First-principles data

formula, symmetry, case, method, remark, result
interstitial molecular O2 in amorphous InGaZnO4 quenched at 270 K/ps, -, "charge -1, as a superoxide ion, with O bonded to Ga at 2.14 Å, In at 2.47 Å, and O bonded to In at 2.51 Å", r2SCAN, a learned potential made the glass, O–O bond distance 1.326 Å; harmonic wavenumber of the highest localised defect vibration (host immobilised) 1166 1/cm; average net Bader charge on that O -0.40 e
non-crystalline In–Ga–Zn oxide with [In]:[Ga]:[Zn] = 2:1:2, -, "O atom (neighbours Ga at 1.87 Å (which has 4 O), Zn at 1.99 Å (4 O), In at 2.16 Å (6 O); 2.61 Å from the defect) at interstitial H (charge 0; as H on metal; nearest metals Zn at 1.7 Å, Zn at 2.8 Å, Ga at 2.9 Å, In at 3.2 Å and In at 3.3 Å)", LAK on r²SCAN geometries, a learned potential made the glass; the structure isn't a minimum in HSE06; this form is never the stable one in HSE06, local s spin magnetization inside the PAW sphere 0.004 electrons; α minus β p-electron population in the atom's PAW sphere 0.075 electrons
isolated neutral Zr–Ba diatomic system, -, "lowest electronic state found, spin-unrestricted", scalar-relativistic r²SCAN, -, ⟨S²⟩ at 2.4 Å 12; ⟨S²⟩ at 2.6 Å 6.12
non-crystalline In–Ga–Zn oxide with [In]:[Ga]:[Zn] = 1:2:1, -, metal atom (of those within 4 Å) whose 1s level changes most at interstitial H (charge +1), r²SCAN ΔSCF, "not checked against measurements; a learned potential made the glass; without the cell's charged background, about 0.2 eV higher per unit of positive charge; some sites include a lasting rearrangement of the glass", "average Ga 2p binding energy shift for 5 sites occupied by Ga, with respect to the Ga average in the defect-free film 0.15 eV; minimum Ga 2p core-level binding-energy shift over 5 Ga sites (relative to the Ga mean in the defect-free film) -0.23 eV; highest Ga 2p core-level shift among 5 Ga sites, relative to the mean Ga 2p binding energy of the defect-free film 0.84 eV; average In 3d binding energy shift for 5 sites occupied by In, with respect to the In average in the defect-free film 0.24 eV; minimum In 3d core-level binding-energy shift over 5 In sites (relative to the In mean in the defect-free film) 0.04 eV; highest In 3d core-level shift among 5 In sites, relative to the mean In 3d binding energy of the defect-free film 0.42 eV"
cyclo[CH2CH2CH2CH2CH2] adsorbed on Si-terminated C49-TiSi2(021) (axes a < c < b), -, -, rev-vdW-DF2, this method missed its lab check on binding energies, "ΔG of adsorption at 200 °C and a pressure of 10 Pa, harmonic adsorbate model 0.76 eV; ΔG of adsorption at 300 °C and a pressure of 10 Pa, harmonic adsorbate model 0.98 eV; ΔG of adsorption at 400 °C and a pressure of 10 Pa, harmonic adsorbate model 1.20 eV"
LiAuSn, P63/mmc, r2SCAN structure, r²SCAN + Boltzmann transport with a constant mean free path, this method missed its lab check, Hall carrier density at 295 K from the absolute value of the average Hall coefficient 3.05 ×10²² cm⁻³; Hall mobility at 295 K normalized to a 1 nm mean free path 1.54 cm²/(V s)
[Mn(C3H2O4)(H2O)4]⁰(aq), -, "octahedral, sextet, ligand bound by 2 carboxyl O; ligand, in any protonation state: malonate", ωB97M-V/SMD//B3LYP-D4 with 12 explicit outer waters, -, net IAO charge on the outer-sphere waters 0.02 e
wurtzite GaN, P63mc, "interstitial N, net spin 1 μB at charge 0 and 0 μB at charge -1", HSE06, -, "ΔQ in the one-dimensional configuration coordinate diagram (0/-1) 1.45 amu^½ Å; max. atomic displacement, 0/-1 0.11 Å"